Computed values

compound; symmetry; functional; density of states within about 0.4 eV of the Fermi level [states/eV per atom]
monoclinic Al5Ni3; C2/m; GGA-PBE; 0.411